Computed values

| Compound | Symmetry | System | Functional | Remark | Result |
|---|---|---|---|---|---|
| Zr₂CoNi | P2₁/m | at 8 GPa | r2SCAN | without LO-TO splitting | highest-frequency Γ mode without LO–TO splitting 244 cm-1 |
| Mg₃Cu₂In | P4/mmm | - | HSE06 | - | electronic DOS in a window of about ±0.2 eV centered on the Fermi energy 0.256 states/eV per atom |
| Cd₂Hg₂ZnS₅ | Imm2 | - | HSE06 | - | calculated Eg^dir 1.356 eV |
| InScGe₂O₇ | C2 | - | SevenNet-0+D3(BJ) (machine-learned potential) | - | minimum optical phonon frequency ω_min at the Γ point (imaginary modes negative) 50.57 cm-1 |
| TiZn₅ | Cmmm | on the lattice of HfZn5 | r2SCAN | - | minimum optical phonon frequency ω_min at the Γ point (imaginary modes negative) 97.09 cm-1 |
| SrMg₂TeO₆ | R3̄ | - | HSE06 | - | elastic constant C33 275.6 GPa; elastic constant C44 64.26 GPa; VRH Poisson's ratio 0.262; longitudinal wave velocity of the polycrystalline aggregate 7.026 km/s; S-wave velocity of the polycrystalline material 3.991 km/s; Debye temperature from elastic wave velocities 567.4 K |
| Co2Cu5Ni | P2/m | - | MACE-MPA-0 (machine-learned potential) | - | S-wave velocity of the polycrystalline material 2.683 km/s; Debye temperature from elastic wave velocities 395.7 K |
| V₃In | Pm3̄n | at 6 GPa | HSEsol+SOC | - | electronic DOS in a window of about ±0.2 eV centered on the Fermi energy 1.227 states/eV per atom |
| Al3PSb2 | P3m1 | - | HSE06 | - | calculated band gap 1.0 eV |
| NbAg₂Cu | P4/mmm | - | r2SCAN | - | intraband plasma frequency ωp (E ∥ c) 5.192 eV; product of resistivity and electron mean free path, averaged over directions 12.99 10⁻¹⁶ Ω m²; bulk resistivity × MFP, basal plane 14.99 10⁻¹⁶ Ω m²; ρλ along the c-axis 10.26 10⁻¹⁶ Ω m² |
| TiHfC2 | R-3m | on the lattice of TiVC2 | HSE06 | without LO-TO splitting | highest-frequency Γ mode without LO–TO splitting 885 cm-1 |
| SrPtAuZn | R3m | on the lattice of SrPtCuZn | PBEsol | - | electronic DOS in a window of about ±0.2 eV centered on the Fermi energy 0.289 states/eV per atom |